Compound	Case	Method	Remark	Energy of the crystal that it was cut from relative to the bulk monoclinic (P21/c) phase [meV per cation]
freestanding (001)-oriented tetragonal HfO2 (P42/nmc) thin film with a thickness of 8 cation layers	2 adsorbed H2O per face per 25 Å² surface unit cell, indices based on a 3.6 × 3.6 × 5.2 Å unit cell	LDA on r²SCAN+rVV10 geometries	not checked against measurements	114.6
a free-standing (010) film of 4 cation layers cut from non-polar orthorhombic (Pbcn) ZrO2	indexed on a 5.0 × 5.6 × 5.2 Å cell, bare	one-shot HSE06 on r²SCAN+rVV10 orbitals and geometries	not checked against measurements	108.6
unsupported (100) nanosheet comprising 6 cationic layers of orthorhombic Pca21-Hf0.5Zr0.5O2	[001] polar axis, layer-by-layer Hf/Zr ordering, in-plane lattice vectors relaxed, as-cut reference areas, adsorbate-free, faces assigned by as-cut polarity	HSE06 on r²SCAN+rVV10 geometries	not checked against measurements	66.5